r²SCAN gives the (11-20) surface of Ti2VC (P63/mmc) (thickness t = 7.3 Å) a N(E) within ~0.2 eV of E_F of 0.665 states/eV per atom.

LDA gives Ag2TeS (Cmc21) a N(E) within ~0.2 eV of E_F of 0.140 states/eV per atom.

GAM predicts that Nb2CSe2 (P-3m1) has a N(E) within ~0.2 eV of E_F of 0.211 states/eV per atom.

rVV10 gives an isolated sheet of TaMo3Se8 (Pm) (layer number N = 1) a N(E) within ~0.2 eV of E_F of 0.437 states/eV per atom.

PBEsol gives a (010)-cut slab of Ca3YZr2N6 (~10 Å slab cut parallel to {11-20} of the hexagonal parent structure, with Sr occupying the outermost Ca sites) a N(E) within ~0.2 eV of E_F of 0.576 states/eV per atom.

PBEsol predicts that the (010) surface of Ca2Ir2InSn3 (Cm) (thickness t = 6.5 Å) (remark: doubtful) has a N(E) within ~0.2 eV of E_F of 0.722 states/eV per atom.

r²SCAN gives the (100) surface of TiAgIn (C2/m) (14.3 Å film) a N(E) within ~0.2 eV of E_F of 0.589 states/eV per atom, a degree of spin polarisation around E_F of 10.82 % and a largest local spin magnetic moment μ_spin of 1.256 Bohr magnetons.

HSE06 gives the (100) surface of Pd6CuAs (I4/mmm) (thickness t = 8.1 Å) a N(E) within ~0.2 eV of E_F of 0.452 states/eV per atom.

PBEsol gives the (001) surface of TiNiSi-type YPdAl (thickness t = 15.3 Å) a N(E) within ~0.2 eV of E_F of 0.642 states/eV per atom.

r2SCAN+SOC predicts that the (111) surface of L12 NbRh3 (thickness t = 11.1 Å) has a N(E) within ~0.2 eV of E_F of 0.847 states/eV per atom.

r²SCAN gives the (110) surface of MnFe2PtNi2 (P4mm) (5.6 Å film) (remark: not the ground state) a N(E) within ~0.2 eV of E_F of 0.692 states/eV per atom and a largest local spin magnetic moment μ_spin of 4.165 Bohr magnetons.

HSE06 gives the (110) surface of Ba2SrCa (F-43m) (16.6 Å film) (remark: doubtful) a N(E) within ~0.2 eV of E_F of 1.247 states/eV per atom.

r2SCAN+SOC predicts that the (11-20) surface of BaPd2Au (R-3m) (9.2 Å film) has a N(E) within ~0.2 eV of E_F of 0.359 states/eV per atom.

MS-B86bl predicts that the (10-10) surface of SrAu2AgZn2 (P-3m1) (thickness t = 7.7 Å) has a N(E) within ~0.2 eV of E_F of 0.364 states/eV per atom.

BEEF-vdW predicts that Mg3PtAu2 (P4/mmm) has a N(E) within ~0.2 eV of E_F of 0.319 states/eV per atom.

HSE06 predicts that the (100) surface of Y2Rh2Au (P4/mbm) (thickness t = 3.6 Å) (remark: doubtful) has a N(E) within ~0.2 eV of E_F of 0.388 states/eV per atom.